Simulation summary

Compound & System & Theory & Remark & Line energy of a shear domain wall in the Frenkel-Kontorova model [eV/nm] & Tensile domain-wall energy per unit length in the FK model [eV/nm] & Width of a tensile stacking boundary according to the Frenkel-Kontorova model [nm] \\
\hline
a bilayer of α-In2Se3 (fourfold side up) on α-In2Se3 (fourfold side down) sliding from AbBcA BaCcB to AbBcA CbAaC stacking & at +4% biaxial strain, sites lettered from the bottom, anions in capitals & rev-vdW-DF2 & not checked against measurements; rough, as the gap is nearly or fully closed; sensitive to the choice of valence shells & 0.684 & 1.222 & 4.74 \\
R-stacked bilayer WS$_2$ sliding from the AbA BcB to the AbA CaC configuration & at +1% biaxial strain, sites lettered from the bottom, anions in capitals & LDA & not checked against measurements & 1.084 & 1.721 & 6.01 \\